DFT results

Formula; Space group; Case; Functional; Remark; Result; measured
O3SnSr; Imma, #74; +1.2% strain applied along the [010] axis; evGW0@r2SCAN; -; calculated band gap 3.91 eV; unstrained O3SnSr (perovskite, Pnma): optical gap = 4.06 eV
PdPtSi2; P4mm; -1% uniaxial strain along [100]; PET-OMat-S (machine-learned potential); -; volume 14.7 Å³/atom; -
GeIr2Si3Ti4; Amm2, #38; -; HSEsol; -; volume 14.4 Å³/atom; -
HfSn2SSe5; P3m1; +0.75% uniaxial strain along [1-100]; HSE06+D3; doubtful; electron effective mass 0.40 m_e; -
BaPb2Te3; P-3m1; -; DD-r2SCANH; -; calculated band gap 1.84 eV; -
AgInSe2; P42/m, #84; -; HSE06; -; formation energy -0.49 eV/atom; AgInSe2 (I-42d): formation enthalpy = -241.8 kJ/mol
AsCr3; Pm-3n, #223; -; MACE-MPA-0 (machine-learned potential); -; "longitudinal speed of sound in a polycrystal 6.696 km/s; transverse speed of sound in a polycrystal 3.659 km/s; elastic Debye temperature 535.8 K"; -
C10H20MgO12; P-1, #2; 1.5 GPa; HSE06+D3(BJ); -; "calculated smallest direct gap 4.197 eV; hole mass (harmonic mean over directions) 3.554 m_e"; -
BrCu3I2; Imm2, #44; -; PET-OMAD-S (machine-learned potential); -; lowest optical phonon at the zone centre (negative if imaginary) 45.10 cm⁻¹; -
Al4AsBP4; I-4, #82; -; HSE06; -; calculated band gap 1.99 eV; -
Pd3Ta; Pmmn, #59; -; PBEsol; -; bulk modulus 236 GPa; -
AgF6Rb2Ru; Fm-3m, #225; in the Rb2KRuF6 lattice; HSE06; -; largest spin moment on one atom 0.876 μB; -